First-principles data

the ZrSeS/hafnium diselenide vdW heterojunction was studied in r²SCAN+rVV10 with HSE06 band edges (remark: this method failed a lab check: barrier for holes), where its VBM of HfSe2 relative to ZrSeS equals 0.357 eV.
molybdenum diselenide (0001) (P63/mmc) on an AlInP2(112) (P-4m2) [zincblende (110)] substrate was studied in r²SCAN+rVV10, where its work of separation equals 0.27 J m⁻², its shortest distance across the interface equals 3.42 angstrom and its dipole-induced potential shift at the interface equals -0.07 eV.